Crystal; Symmetry; System; Functional; Lattice strain perpendicular to the (11-20) planes [%]
Nb2AlC MAX phase; P63/mmc; -1% biaxial strain in the (11-20) plane; GGA-PBE; 0.713
ZrMoN2; P-3m1; +2% biaxial strain in the (11-20) plane; GGA-PBE; -1.335
HfMo5CN5; P3m1; -4.5% biaxial strain in the (11-20) plane; r2SCAN meta-GGA; 4.034
ordered Mg0.25Zn0.75O; P3m1; (11-20) plane strained biaxially by -2.4%; GGA-PBEsol; 2.825
MgCdZnO3 (magnesium cadmium zinc oxide); P3m1; (11-20) plane strained biaxially by +2%; GGA-PBEsol; -1.651
PbSi2C3; P63mc; (11-20) plane strained biaxially by -1.5%; GGA-PBEsol; 0.726
Na2ZrWS4 (sodium zirconium tungsten sulfide); P-6m2; (11-20) plane strained biaxially by +1%; GGA-PBE; -1.054
intermetallic Mg6AlSn; P-6m2; (11-20) plane strained biaxially by +1.5%; GGA-PBE; -1.109